First-principles data

ordered TiGe0.75Si0.25 [P21/m], isolated Ba impurity | DFT-r2SCAN (remark: it replaces Ti) | heat of solution at saturation: 5.83 eV | change of volume: 28.2 Å³ per solute atom
As2SeS2 [P21/c], S-on-As antisite, site 4e at 0.05 0.13 0.28 | r2SCAN+rVV10 with HSE06 band edges (remark: further charges may be stable) | emission width at 300 K (hole capture at charge -1): 0.33 eV
C12H10Cl3N2Sb [P-1], (001)-oriented surface, top layer Cl, then H2Cl, from the bulk band edges | r2SCAN+rVV10 | electron affinity: 4.21 eV
BaTeS3 [Pnma], vacant S site, site 8d at 0.12 0.51 0.84 | r2SCAN+rVV10 with HSE06 band edges (remark: further charges may be stable) | zero phonon line (electron capture at charge +1): 1.83 eV | relaxation energy (electron capture at charge +1): 0.41 eV | mean phonon energy (electron capture at charge +1): 25 meV | lower bound on the Huang Rhys factor (electron capture at charge +1): 16.7 | classical barrier to nonradiative capture (electron capture at charge +1): 1.21 eV | emission peak if radiative (electron capture at charge +1): 1.41 eV
SrCa2In2Ge [Cmcm], (001) surface, ending in In over Ca | DFT-r2SCAN | outer atoms move out from slab middle (In): -0.03 Å
Cu2Al2Te3S [C2], Cu vacancy, in the growth that favours it most | r2SCAN+rVV10 with HSE06 band edges | formation energy with Fermi level at valence band top (charge 0): 0.86 eV | formation energy with Fermi level at valence band top (charge -1): 0.92 eV
ordered Mg0.5Zn0.5Se [Pna21], native Se interstitial | r2SCAN+rVV10 with HSE06 band edges | zero phonon line (hole capture at charge -2): 2.47 eV | relaxation energy (hole capture at charge -2): 0.79 eV | emission peak if radiative (hole capture at charge -2): 1.68 eV | emission width at 300 K (hole capture at charge -2): 0.48 eV
sodium tetrafluoroaluminate [Cmcm], (010)-oriented surface, top layer Na, then 2 F | DFT-r2SCAN | surface energy: 0.32 J/m2
Sc2CoSi2 [C2/m], (010) surface, ending in Sc2CoSi2 over Sc2CoSi2 | DFT-r2SCAN | surface energy: 2.09 J/m2
Ti2.5V2.5Te4 [I4/m], randomly mixed alloy | DFT-r2SCAN | volume: 22.6 Å³/atom
Cu2MoO4 [Fddd], vacant O site | r2SCAN with HSE06 band edges | transition level above valence band (0/-1): 1.86 eV | transition level below conduction band (0/-1): 0.68 eV | transition level above valence band (-1/-2): 2.46 eV | transition level below conduction band (-1/-2): 0.08 eV
beta-gallia, complex formed by Si at the Ga position and Sn at the Ga position | DFT-r2SCAN | binding energy (positive if they attract) (Si_Ga(+1) + Sn_Ga(+1) → Si_Ga–Sn_Ga(+2)): -0.30 eV
ordered In0.25Ga1.75O3 [P-1], Cl at the O position, site 2i at 0.06 0.27 0.04 | r2SCAN with HSE06 band edges | transition level above valence band (+1/0): 3.90 eV | transition level below conduction band (+1/0): 0.03 eV
Sc0.1In0.9NbO4 [P2/c], randomly mixed alloy | DFT-r2SCAN | mean nearest neighbour distances (Sc–O): 2.13 Å | mean nearest neighbour distances (In–O): 2.17 Å
olivine-type Ca2SiSe4, native Ca interstitial, in the growth that favours it most | r2SCAN+rVV10 with HSE06 band edges (remark: further charges may be stable) | formation energy with Fermi level in mid gap: 2.61 eV
chalcopyrite zinc silicon arsenide, small hole polaron | DFT-r2SCAN (remark: no self-trapped carrier was found) | trapping energy: 0.00 eV
SrZr0.75Ru0.25O3 [Pnma], randomly mixed alloy | DFT-r2SCAN | mean nearest neighbour distances (Zr–O): 2.09 Å | mean nearest neighbour distances (Ru–O): 2.01 Å
CaAgP [P-62m], vacant Ag site | DFT-HSE06 | transition level above valence band (0/-1): 0.02 eV | transition level below conduction band (0/-1): 0.13 eV
Ge2SeS [Pmc21], Ge vacancy, site 2b at 0.5 0.36 0.25, in the growth that favours it most | r2SCAN+rVV10 with HSE06 band edges | formation energy with Fermi level in mid gap: 0.32 eV
YbNi4Cd [F-43m], (110)-oriented surface, top layer a half-occupied layer of Ni, then YbNi2Cd | DFT-r2SCAN | work function: 4.03 eV
monticellite (calcium magnesium orthosilicate), neutral vacant O site, site 4c at 0.42 0.25 0.25, O-rich | DFT-r2SCAN | unrelaxed formation energy: 6.54 eV | change of net moment: 0.0 μB
Cu5O4(PO4)2 [P-1], (120)-oriented surface, top layer a half-occupied layer of O, then O, a half-occupied layer of O and CuO2P, from the bulk band edges | DFT-r2SCAN | ionization potential: 7.49 eV
wurtzite GaP [P63mc], P vacancy, in the growth that favours it most | r2SCAN with HSE06 band edges (remark: further charges may be stable) | formation energy with Fermi level at valence band top (charge -3): 7.02 eV
Ba3NiIr2O9 [P63/mmc], (10-10)-oriented surface, top layer a half-occupied layer of Ba2Ni2, then O | DFT-r2SCAN | moment within spheres of topmost atoms (Ni): 1.06 μB
B1 lanthanum phosphide, (110)-oriented surface, top layer LaP, then LaP | r2SCAN+rVV10 | work function: 3.35 eV
TbIrSi [Pnma], (001)-oriented surface, top layer Tb, then Si | DFT-r2SCAN | surface energy: 1.81 J/m2
tetragonal copper cadmium germanium selenide, Mg at the Cu position | DFT-HSE06 (remark: further charges may be stable) | transition level above valence band (+1/0): 0.85 eV | transition level below conduction band (+1/0): 0.00 eV
HoCoGa [Pnma], (101)-oriented surface, top layer Ho, then Ga | DFT-r2SCAN (remark: 4f moments left out) | moment within spheres of topmost atoms (Co): 1.43 μB
SiC [F-43m], O migration by the interstitial mechanism, 3C, charge 0 | DFT-HSE06 (remark: r2SCAN's barrier changed by +0.33 eV from the smaller supercell to the larger, so it may not be converged in the cell's size) | migration barrier (in all three dimensions): 3.14 eV
DyTaO4 [P2/c], (010) surface, ending in 2 O over Dy, from the bulk band edges | DFT-r2SCAN (remark: 4f levels left out) | electron affinity: 3.34 eV
Rh3Si4 [Pnma], (001)-oriented surface, top layer Si, then Rh (out of RhSi), a half-occupied layer of Rh, Si, Si, Si (out of RhSi), Rh and Si | DFT-r2SCAN | outer atoms move out from slab middle (Si): -0.41 Å
CuGeSiP3 [Cm], (20-1)-oriented surface, top layer P, then Cu | DFT-r2SCAN | work function: 5.34 eV